Simulation summary

a-InGaZnO4, O atom (bonded to 2 In and 1 Ga; 3.09 Å from the defect) at interstitial H (charge -1; as H on metal; nearest metals Ga at 1.6 Å, Zn at 1.8 Å, Zn at 2.9 Å, Zn at 3.2 Å and Zn at 3.3 Å)
functional: r²SCAN
remark: such values missed their lab check; a learned potential made the glass; the structure isn't a minimum in HSE06; usually not the lowest form at this charge
quadrupole coupling C_Q of ¹⁷O: 6.12 MHz
field-gradient asymmetry η: 0.40